{"formula": "ThRh3B", "sg": "Pm-3m, cubic", "case": "temperature: 300", "xc": "PET-OMat, anharmonic (SCPH), static frequency at 300 K, on a structure that the potential relaxed and DFT didn't", "static frequency of the lowest Γ-point optical phonon at 300 K from SCPH with a machine-learned potential [cm-1]": 95}